Computed values

| compound | symmetry | system | method | remark | result |
|---|---|---|---|---|---|
| surface reaction CF2_ads → CF_ads + F_ads on single-crystal Cu(111) | - | - | rev-vdW-DF2 | not checked against measurements | reaction energy (each species adsorbed separately) -0.32 eV |
| wurtzite GaN with Gd on 8.33% of the cation sites | - | (0001) film at -3% biaxial strain, one quasi-random Ga44Gd4N48 cell, uniform polarization reversal through the layered hexagonal structure | r²SCAN | not checked against measurements | switching barrier 570.1 meV per formula unit; energy of the reversed state relative to the start, with the dopants left in place 0.3 meV per formula unit |
| SiC (silicon carbide) | P6_3mc | 4H structure, (11-22)[11-2-3] shear strain applied, other strain components free to relax | r²SCAN | - | shear modulus (at small strain) 191 GPa |
| bare Mo(110) | - | reaction Hf(NMe2)4 → Hf(NMe2)3* + NMe2* (Hf(NMe2)4 = tetrakis(dimethylamido)hafnium) at a full inhibitor layer of acetylacetone (enol) (bound by Hacac → C5H7O2* + ½ H2; 3.3 per nm²), less one molecule per cell,, 1.54 nm² cell | r2SCAN+rVV10 | not checked against measurements | reaction energy (from the separated reactants to the adsorbed products) -0.81 eV |